We ran TASK on an O vacancy close to the interface of polar 4H-SiC surfaces with nitrided SiO2 (depth 1.5 Å in a-SiO2 from interface 2, C-face 4H-SiC(000-1)/nitrided SiO2, site bound to 2 Si) (remark: one site in one model; a metastable level in HSE06; the same calculation in HSE06 missed its lab check) and found that its thermodynamic transition level ε(+2/+1) relative to the 4H-SiC valence band maximum is 0.41 eV and its thermodynamic transition level ε(+1/0) relative to the 4H-SiC valence band maximum is 0.32 eV.